{"compound": "α-Al₂O₃", "space_group": "R3̄c", "system": "silver replacing aluminum, charge -1, spin 1/2, about C1 symmetry, nucleus: O with 3 Al at 1.83 to 1.97 Å and 1 Ag at 2.17 Å, 2.17 Å from the atom with the most spin", "method": "DD-PBE0 on HSE06 geometries", "¹⁷O hyperfine coupling (Axx + Ayy + Azz)/3 [MHz]": -61.0, "anisotropic ¹⁷O hyperfine coupling constant b (A∥ = a + 2b) [MHz]": -23.0, "quadrupolar coupling constant χ of oxygen-17 [MHz]": 2.29, "net spin within the atom's Voronoi cell [electrons]": 0.129}
{"compound": "anatase TiO2", "space_group": "I41/amd", "system": "Co on Ti's site, charge +2, spin 3/2, about C1 symmetry, nucleus: O with 3 Ti at 1.91 to 2.00 Å, 4.21 Å from the atom with the most spin, mean of 2 alike", "method": "PBEsol on HSE06 geometries", "remark": "a lower, rearranged state exists; another electronic state than HSE06's", "¹⁷O hyperfine coupling (Axx + Ayy + Azz)/3 [MHz]": -1.66, "anisotropic ¹⁷O hyperfine coupling constant b (A∥ = a + 2b) [MHz]": -2.26, "net spin within the atom's Voronoi cell [electrons]": 0.042}